Simulation summary

Crystal & Space group & System & Theory & Remark & Result & expt. \\
\hline
InAl₄BP₆ & Cm & - & MN15 & - & onset of strong absorption (10 per μm) 4.922 eV; reflectance at 589 nm 20.27 %; refractive index at 589 nm 2.638; extinction coefficient at 589 nm 0.000; refractive index at 193 nm 4.382; extinction coefficient at 193 nm 1.924 & - \\
ordered Hg₀.₅Zn₀.₅Te & P3m1 & - & PBEsol & doubtful: so small a gap may close between the k-points & onset of strong absorption (10 per μm) 1.891 eV & - \\
Pb₅GeO₈ & P-1 & lattice fixed to that of SnPb₅O₈ & HSE06 & - & onset of strong absorption (10 per μm) 3.524 eV; reflectance at 589 nm 16.54 %; refractive index at 589 nm 2.371; extinction coefficient at 589 nm 0.000; refractive index at 193 nm 2.002; extinction coefficient at 193 nm 1.449 & - \\
alpha-SnSe & Pnma & strained +3.6% in shear between [100] and [010] & GAM & - & onset of strong absorption (10 per μm) 1.451 eV; reflectance at 589 nm 49.16 %; refractive index at 589 nm 4.657; extinction coefficient at 589 nm 2.154; refractive index at 193 nm 0.878; extinction coefficient at 193 nm 2.019 & unstrained SnSe (orthorhombic distorted rock salt, Pnma): refractive index = 3.9 (300 K) \\
delafossite AgAlO₂ & R-3m & +1.5% uniaxial deformation along [11-20] & HSE06 & - & onset of strong absorption (10 per μm) 4.226 eV; reflectance at 589 nm 13.23 %; refractive index at 589 nm 2.143; extinction coefficient at 589 nm 0.000; refractive index at 193 nm 1.825; extinction coefficient at 193 nm 1.289 & - \\
Y₂Se₃ & P-3m1 & - & MN15-L & - & onset of strong absorption (10 per μm) 2.631 eV; reflectance at 589 nm 27.49 %; refractive index at 589 nm 3.202; extinction coefficient at 589 nm 0.082; refractive index at 193 nm 1.984; extinction coefficient at 193 nm 1.984 & - \\
MgC2 & P42/mnm & +0.8% biaxial strain in the (001) plane & r2SCAN & - & onset of strong absorption (10 per μm) 4.968 eV; reflectance at 589 nm 13.28 %; refractive index at 589 nm 2.147; extinction coefficient at 589 nm 0.000; refractive index at 193 nm 2.894; extinction coefficient at 193 nm 1.916 & - \\
CsMg₄N₂As & P4/mmm & - & r2SCAN & - & onset of strong absorption (10 per μm) 2.825 eV; reflectance at 589 nm 20.22 %; refractive index at 589 nm 2.626; extinction coefficient at 589 nm 0.136; refractive index at 193 nm 1.773; extinction coefficient at 193 nm 1.532 & - \\
Sr₃MoO₆ & C2/m & P = 5 GPa & evGW@r2SCAN & - & onset of strong absorption (10 per μm) 5.154 eV; reflectance at 589 nm 11.76 %; refractive index at 589 nm 2.044; extinction coefficient at 589 nm 0.000; refractive index at 193 nm 2.070; extinction coefficient at 193 nm 1.539 & - \\
AgInTe₂ & Pmc2₁ & - & evGW0@r2SCAN & - & onset of strong absorption (10 per μm) 2.045 eV; reflectance at 589 nm 29.28 %; refractive index at 589 nm 3.268; extinction coefficient at 589 nm 0.517; refractive index at 193 nm 1.483; extinction coefficient at 193 nm 2.046 & AgInTe2 (chalcopyrite, I-42d): refractive index = 3.4 \\
AgCNO & Pnnm & - & PBEsol & - & onset of strong absorption (10 per μm) 4.150 eV; reflectance at 589 nm 11.30 %; refractive index at 589 nm 2.013; extinction coefficient at 589 nm 0.000; refractive index at 193 nm 2.167; extinction coefficient at 193 nm 1.049 & - \\
LiAlSe2 & Cm & - & PBEsol & - & onset of strong absorption (10 per μm) 3.111 eV; reflectance at 589 nm 21.00 %; refractive index at 589 nm 2.691; extinction coefficient at 589 nm 0.047; refractive index at 193 nm 2.179; extinction coefficient at 193 nm 2.082 & - \\
In₄BP₃As₂ & Imm2 & - & revTPSS & - & onset of strong absorption (10 per μm) 1.788 eV; reflectance at 589 nm 41.30 %; refractive index at 589 nm 4.326; extinction coefficient at 589 nm 1.054; refractive index at 193 nm 1.166; extinction coefficient at 193 nm 2.442 & - \\
Sb₂STe₂ & P2/m & -2% uniaxial deformation along [010] & HSE06+D3 & - & onset of strong absorption (10 per μm) 1.168 eV; reflectance at 589 nm 56.48 %; refractive index at 589 nm 5.216; extinction coefficient at 589 nm 3.051; refractive index at 193 nm 1.155; extinction coefficient at 193 nm 1.804 & - \\
TlTaF₈ & Amm2 & - & PBEsol & - & onset of strong absorption (10 per μm) 3.950 eV; reflectance at 589 nm 9.841 %; refractive index at 589 nm 1.914; extinction coefficient at 589 nm 0.022 & - \\
Al₆PAs₅ & R3 & lattice fixed to that of Ga₆PAs₅ & PBEsol & - & onset of strong absorption (10 per μm) 2.818 eV; reflectance at 589 nm 32.63 %; refractive index at 589 nm 3.664; extinction coefficient at 589 nm 0.008; refractive index at 193 nm 1.171; extinction coefficient at 193 nm 2.603 & - \\
Be₂Si₂NAs₃ & C2 & - & DD-r2SCANH & - & onset of strong absorption (10 per μm) 2.889 eV; reflectance at 589 nm 29.46 %; refractive index at 589 nm 3.374; extinction coefficient at 589 nm 0.039; refractive index at 193 nm 2.421; extinction coefficient at 193 nm 2.737 & - \\
Sr2ZrO2S2 & I4/mmm & - & TASK & - & onset of strong absorption (10 per μm) 4.072 eV; reflectance at 589 nm 13.48 %; refractive index at 589 nm 2.160; extinction coefficient at 589 nm 0.000; refractive index at 193 nm 2.523; extinction coefficient at 193 nm 0.715 & - \\
LaBi2O4Cl & P4/mmm & - & AM05 & - & onset of strong absorption (10 per μm) 3.504 eV; reflectance at 589 nm 20.33 %; refractive index at 589 nm 2.640; extinction coefficient at 589 nm 0.066; refractive index at 193 nm 1.890; extinction coefficient at 193 nm 1.998 & - \\
Sn₃PbO₈ & Pm & +2% biaxial strain in (001), no Poisson relaxation & LDA & - & onset of strong absorption (10 per μm) 2.077 eV; reflectance at 589 nm 20.50 %; refractive index at 589 nm 2.547; extinction coefficient at 589 nm 0.483; refractive index at 193 nm 2.221; extinction coefficient at 193 nm 0.539 & - \\
CrRuP & Pnma & at 5 GPa & PBEsol & - & onset of strong absorption (10 per μm) 0.708 eV; reflectance at 589 nm 60.68 %; refractive index at 589 nm 4.080; extinction coefficient at 589 nm 3.962; refractive index at 193 nm 1.963; extinction coefficient at 193 nm 2.105 & - \\
B₄P₂AsSb & P3m1 & - & HSE06 & - & onset of strong absorption (10 per μm) 3.766 eV; reflectance at 589 nm 26.69 %; refractive index at 589 nm 3.137; extinction coefficient at 589 nm 0.005; refractive index at 193 nm 3.478; extinction coefficient at 193 nm 3.816 & - \\
SrPbPI & Pmm2 & - & r2SCAN+rVV10 & - & onset of strong absorption (10 per μm) 1.734 eV; reflectance at 589 nm 23.11 %; refractive index at 589 nm 2.736; extinction coefficient at 589 nm 0.526; refractive index at 193 nm 1.351; extinction coefficient at 193 nm 1.306 & - \\
In₆TeSe₂S₃ & P3m1 & - & SCAN0 & - & onset of strong absorption (10 per μm) 3.727 eV; reflectance at 589 nm 21.98 %; refractive index at 589 nm 2.761; extinction coefficient at 589 nm 0.100; refractive index at 193 nm 2.398; extinction coefficient at 193 nm 2.121 & - \\
Pb2AgCuS2F2 & P-4m2 & - & HSE06 & - & onset of strong absorption (10 per μm) 2.617 eV; reflectance at 589 nm 23.67 %; refractive index at 589 nm 2.895; extinction coefficient at 589 nm 0.000; refractive index at 193 nm 1.951; extinction coefficient at 193 nm 1.576 & - \\
K₂TiBr₄I₂ & C2/m & P = 3 GPa & PBEsol & - & onset of strong absorption (10 per μm) 1.237 eV; reflectance at 589 nm 22.16 %; refractive index at 589 nm 2.051; extinction coefficient at 589 nm 1.109; refractive index at 193 nm 2.357; extinction coefficient at 193 nm 0.659 & - \\
sillimanite (Al₂SiO₅) & - & - & PBEsol & - & onset of strong absorption (10 per μm) 6.618 eV; reflectance at 589 nm 7.186 %; refractive index at 589 nm 1.732; extinction coefficient at 589 nm 0.000; refractive index at 193 nm 2.045; extinction coefficient at 193 nm 0.115 & refractive index = 1.666 (sillimanite, at 589 nm, mean over directions) \\
2H-WTe₂ & - & P = 4 GPa & rev-vdW-DF2 & - & onset of strong absorption (10 per μm) 1.379 eV; reflectance at 589 nm 47.96 %; refractive index at 589 nm 4.948; extinction coefficient at 589 nm 1.629; refractive index at 193 nm 1.656; extinction coefficient at 193 nm 2.310 & - \\
CuNbO3 & P21/c & -2% biaxial strain in the (001) plane & PBEsol & - & onset of strong absorption (10 per μm) 1.569 eV; reflectance at 589 nm 35.56 %; refractive index at 589 nm 3.295; extinction coefficient at 589 nm 1.416; refractive index at 193 nm 2.111; extinction coefficient at 193 nm 1.497 & - \\
TiSn4S4Se6 & P3m1 & - & rev-vdW-DF2 & - & onset of strong absorption (10 per μm) 1.430 eV; reflectance at 589 nm 35.95 %; refractive index at 589 nm 3.539; extinction coefficient at 589 nm 1.224; refractive index at 193 nm 1.315; extinction coefficient at 193 nm 2.307 & - \\
BeMnSe₂ & I-42d & - & PBEsol & - & onset of strong absorption (10 per μm) 1.946 eV; reflectance at 589 nm 36.07 %; refractive index at 589 nm 3.766; extinction coefficient at 589 nm 0.920; refractive index at 193 nm 2.658; extinction coefficient at 193 nm 1.613 & - \\
WO₃ & P6₃22 & lattice fixed to that of TeO₃ & HSE06 & - & onset of strong absorption (10 per μm) 3.282 eV; reflectance at 589 nm 23.51 %; refractive index at 589 nm 2.882; extinction coefficient at 589 nm 0.000; refractive index at 193 nm 1.602; extinction coefficient at 193 nm 2.312 & unstrained WO3 (P21/c): refractive index = 2.5 (single crystal, 298 K, mean of principal indices, modified Chaulnes method) \\